DFT results

DD-RSH-CAM run on 3R-MoS2, point defect Br_S, Wyckoff 3a site, 3-fold coordinated by Mo, mean neighbour distance 2.40 Å (remark: this method missed its lab check on levels) finished: emission width at 300 K (hole capture at charge 0) = 0.20 eV
DD-RSH-CAM run on tetragonal PbTiO3, point defect Ni_Ti (remark: a lower state may be missing; this method missed its lab check on levels) finished: emission width at 300 K (hole capture at charge -3) = 0.64 eV
DD-RSH-CAM run on Zn4SeS3 (space group P-43m), Ge on S's site, an ordered alloy finished: emission width at 300 K (hole capture at charge -1) = 0.39 eV
HSE06 run on rhombohedral YOF (space group R-3m), point defect Br_O (remark: the carriers may be the host's own; this method missed its lab check on levels) finished: emission width at 300 K (hole capture at charge 0) = 0.69 eV
HSE06 run on InAl3P4 (space group P-43m), interstitial C, an ordered alloy (remark: a lower state may be missing; this method missed its lab check on levels) finished: emission width at 300 K (hole capture at charge 0) = 0.26 eV
DD-RSH-CAM run on cubic ordered AlSb0.75As0.25 (space group P-43m), point defect W_Al, alloy with ordered site occupancies finished: emission width at 300 K (electron capture at charge +1) = 0.25 eV
DD-RSH-CAM run on cubic ordered In0.25Al0.75As (space group P-43m), point defect Ta_i, alloy with ordered site occupancies (remark: a lower state may be missing; this method missed its lab check on levels) finished: emission width at 300 K (hole capture at charge +1) = 0.23 eV
HSE06 run on zinc-blende AlP, point defect Pb_Al (remark: this method missed its lab check on levels) finished: emission width at 300 K (hole capture at charge 0) = 0.33 eV
HSE06 run on monoclinic Al3 N4 Y1 (space group Cm), point defect Nb_Al, ordered compound, not a random alloy, Wyckoff site 2a, 4 × N at d_avg = 1.95 Å finished: emission width at 300 K (hole capture at charge +1) = 0.61 eV
HSE06 run on monoclinic ordered Ga0.125Al0.875N (space group Cm), point defect Mn_Ga, alloy with ordered site occupancies (remark: this method missed its lab check on levels) finished: emission width at 300 K (electron capture at charge 0) = 0.65 eV